Simulation summary

r2SCAN gives Ag3ZnAl4 (space group Immm) an abs(CQ) for Al of 3.66 MHz and a highest Al NQR frequency of 1.08 MHz.
r²SCAN+rVV10 gives Tl2PbCeSe4 (space group P2/m) a hole mass along the b-axis of 0.24 m_0, an effective hole mass mh parallel to [101] of 0.43 m_0 and an effective hole mass 4° away from the [10−1] direction of 32 m_0.
r2SCAN gives SrBiPaO2 (space group I4mm) an abs(CQ) for Bi of 195 MHz, a highest Bi NQR frequency of 32.5 MHz, a Vzz(O) of -1.96 ×10²¹ V/m², an O quadrupolar asymmetry parameter ηQ of 0.15, an abs(CQ) for O of 1.21 MHz and a highest O NQR frequency of 0.362 MHz.
r²SCAN+rVV10 gives In5Bi3 (space group I4/mcm) a D(EF) with spin-orbit interaction of 0.42 per eV per atom.
r2SCAN predicts that ZnAlF5·2H2O (space group Imma) has a conduction-band density-of-states effective mass of 0.54 m_0, an effective density of states for electrons at T = 300 K of 9.8e+18 cm^-3, a CB1–CB2 separation of 2.96 eV, a mh* of 5.4 m_0, a mh* (DOS) of 11 m_0 and an effective DOS Nv (T = 300 K) of 9.5e+20 cm^-3.
r²SCAN+rVV10 predicts that paraelectric antimony sulfoiodide (space group Pnma) has an effective electron mass in the b direction of 0.22 m_0, a c-axis electron effective mass of 0.37 m_0 and a me*[100] of 2.3 m_0.
HSE06 gives ZnCl2·3H2O (space group P-1) a calculated band-gap energy of 5.9 eV.
r2SCAN gives Hf2Fe5GeB2 (space group P4/mbm) a dNN(Fe–B) of 2.13 Å, a dNN(Hf–B) of 2.48 Å and a dNN(Fe–Ge) of 2.53 Å.
r²SCAN shifted to the HSE06 gap predicts that Ag2GeS3 (space group Cmc21) has a refractive index for 589 nm light polarised parallel to the a-axis of 2.90, an index of refraction for b-polarized light (589 nm) of 2.89 and a refractive index along the c axis at 589 nm of 3.06.
r2SCAN predicts that BaAuAlSn2 (space group I4mm) has an average Ba Bader charge of 1.27 e, an average Au Bader charge of -1.44 e, an average Al Bader charge of 0.95 e and an average Sn Bader charge of -0.39 e.
r²SCAN+rVV10 gives FrCmPo2 (space group R-3m) an effective hole mass parallel to the ab plane of 0.42 m_0 and a c-axis hole mass mh,c of 3.6 m_0.
r2SCAN gives Co3InSnS2 (space group R-3m) an electronic density of states at the Fermi level N(EF) of 0.14 per eV per atom.
r2SCAN gives Pr3WO6(BO3) (space group P63) a Vzz(W) of -26.8 ×10²¹ V/m², a W quadrupolar asymmetry parameter ηQ of 0.00, a Vzz(B) of 2.71 ×10²¹ V/m², a B quadrupolar asymmetry parameter ηQ of 0.00, an abs(CQ) for B of 2.66 MHz and a highest B NQR frequency of 1.33 MHz.
r2SCAN predicts that Ti4Ta2Al3N3 (space group C2/c) has a D(EF) with spin-orbit interaction of 0.30 per eV per atom and a cohesive energy Ec including the spin-orbit interaction of 6.02 eV/atom.
r2SCAN predicts that Bi3B6O14 (space group P1) has a K/μ of 1.43, a longitudinal sound velocity vL of 4.73 km/s, a shear wave velocity of 2.85 km/s, an average sound velocity of 3.15 km/s, a Debye temp. of 426 K and a glass limit of κ_lat of 1.2 W/m-K.
r2SCAN predicts that Fe4RuIr5 (space group P4/mmm) has an average Fe Bader charge of 0.74 e, an average Ru Bader charge of 0.30 e and an average Ir Bader charge of -0.65 e.